Computed values

r2SCAN gives Ti2Cr3Si [R-3m] a plasma frequency ωp of 4.02 eV, an rms Fermi velocity ⟨v_F²⟩^(1/2) of 3.00 ×10⁵ m/s, a product of resistivity and mean free path of 9.86 ×10⁻¹⁶ Ω m², a smallest principal plasma frequency of 3.91 eV, a max. plasma freq. of 4.07 eV and a ρ0λ along the best axis of 9.61 ×10⁻¹⁶ Ω m².

r2SCAN gives Ca8RhZn2 [C2/m] a cell volume per atom of 30.4 Å3/atom.

r2SCAN predicts that Sr3P3O10Cl [Pnma] has an effective electron mass in the b direction of 0.45 m_e, a me* along c of 0.49 m_e and an electron effective mass me* along the a direction of 0.51 m_e.

r2SCAN gives Sr8Ag2Au [C2/m] a nearest-neighbour Sr–Au distance of 3.06 Å and a nearest-neighbour Sr–Ag distance of 3.23 Å.

r2SCAN predicts that intermetallic WRh6Sn [P4/mmm] has a Sn 5p orbital occupancy per atom of 2.5 and an EF-referenced center of mass of the occupied Sn 5p partial DOS of -4.35 eV.

r2SCAN + SOC gives CsGa3(SeO3)2F6 [P63mc] a valence-band spin splitting of 0.00 meV and a spin-splitting energy ΔE (CB) of 10 meV.

r2SCAN+rVV10 predicts that C11H13BrN2O [P21] has a nearest-neighbour H–N distance of 1.01 Å, a nearest-neighbour C–H distance of 1.08 Å, a nearest-neighbour C–O distance of 1.24 Å, a nearest-neighbour C–N distance of 1.33 Å, a dNN(C–C) of 1.39 Å and a nearest-neighbour C–Br distance of 1.90 Å.

r2SCAN predicts that Ba5In2Sb [I4/mcm] has a Vzz at the In nucleus of 5.84 ×10²¹ V/m², an EFG asymmetry parameter η at the In site of 0.32, an In quadrupolar coupling constant CQ (absolute value) of 109 MHz, a frequency of the uppermost In NQR line of 18.0 MHz, a Vzz at the Sb nucleus of 3.17 ×10²¹ V/m² and an EFG asymmetry parameter η at the Sb site of 0.00.

r2SCAN gives the yttrium rhodium iridium carbide YRh2IrC [P4/mmm] a DOS(EF) of 0.15 per eV per atom.

r2SCAN shifted to the HSE06 gap predicts that Ce3CuGeS7 [P63] has a no(589 nm) of 2.52 and an index of refraction for c-polarized light (589 nm) of 2.46.

HSE06 gives K2ScSbTe4 [P2/m] a computed min. direct gap of 1.69 eV, a computed band gap including spin-orbit coupling of 1.49 eV and a computed direct band gap with SOC of 1.49 eV.

r2SCAN predicts that intermetallic La4Cd3Tl [R-3m] has a plasma frequency ωp of 3.13 eV, an rms Fermi velocity ⟨v_F²⟩^(1/2) of 3.45 ×10⁵ m/s, a product of resistivity and mean free path of 20.5 ×10⁻¹⁶ Ω m², a smallest principal plasma frequency of 3.06 eV, a max. plasma freq. of 3.26 eV and a ρ0λ along the best axis of 18.7 ×10⁻¹⁶ Ω m².

r2SCAN gives TiVAl2 [I4/mmm] a magnetization of 0.065 T and a spin polarization at EF of -5 %.

r2SCAN predicts that intermetallic Mg8RhZn2 [C2/m] has a modulus of rigidity (G) of 27.8 GPa, an E of 70.5 GPa, a negative ratio of transverse to axial strain of 0.27, a volumetric mass density of 3.38 g/cm³, a K of 50.5 GPa and a universal anisotropic index of 0.83.

r2SCAN+rVV10 gives SiP (silicon phosphide) [R-3m] a modulus of rigidity (G) of 33.0 GPa, an E of 78.8 GPa, a negative ratio of transverse to axial strain of 0.19, a volumetric mass density of 2.39 g/cm³, a K of 29.8 GPa and a universal anisotropic index of 5.4. Measurements on SiP (Cmc21) find a density of 2.4 g/cm³ (powder).

r2SCAN predicts that intermetallic Pt2HfGa [P63/mmc] has a cell volume per atom of 17.0 Å3/atom.

r2SCAN predicts that intermetallic YZrAg [Cmcm] has an Y 4d PDOS at EF (states/eV/Y atom) of 0.88, a Zr 4d PDOS at EF (states/eV/Zr atom) of 0.92 and an Ag 4d PDOS at EF (states/eV/Ag atom) of 0.067.

r2SCAN+rVV10 shifted to the HSE06 gap predicts that C11H9ClCuN9 [P21/m] has a long-wavelength index of refraction of 3.12, a clamped-ion dielectric permittivity ε(∞) of 9.72, a real refractive index (589 nm) of 2.07, a long-wavelength refractive-index anisotropy of 2.610, a Δn at 589 nm of 0.804 and a direct absorption onset at α = 1 μm⁻¹ of 0.42 eV.

r2SCAN predicts that triple perovskite LiBa3Os2O9 has a Bader volume averaged over Li sites of 3.2 Å3, a Bader volume averaged over Ba sites of 22.0 Å3, a Bader volume averaged over Os sites of 10.0 Å3 and a Bader volume averaged over O sites of 13.0 Å3.

HSE06 gives BaEr2Te4 [Pnma] (remark: 4f levels left out) a computed band gap Eg of 1.34 eV.

r2SCAN+rVV10 predicts that InTe (indium monotelluride) [P63/mmc] has a Vzz at the In nucleus of -11.8 ×10²¹ V/m², an EFG asymmetry parameter η at the In site of 0.00, an In quadrupolar coupling constant CQ (absolute value) of 220 MHz, a frequency of the uppermost In NQR line of 36.6 MHz, a Vzz at the Te nucleus of -11.4 ×10²¹ V/m² and an EFG asymmetry parameter η at the Te site of 0.00.

r2SCAN+rVV10 gives the cadmium protactinium bromide CdPaBr6 [C2/m] a formation energy per atom of -1.41 eV/atom.

r2SCAN+rVV10 predicts that C10H10Cl3MnN2O [P-1] has an electron effective mass for density of states calculations of 6.6 m_e, an effective density of states in the conduction band at 300 K of 4.2e+20 cm⁻³, an energy distance to the next-lowest conduction band with the same spin orientation of 0.00 eV, a hole DOS mass mdh of 14 m_e, a valence-band effective DOS at 300 K of 1.3e+21 cm⁻³ and an E(VB) − E(VB−1) in the spin channel of the valence-band maximum of 0.00 eV.

r2SCAN+U+rVV10 predicts that the thallium yttrium iron chloride TlYFeCl6 [C2] has a magnetic moment of 0.44 μB/atom.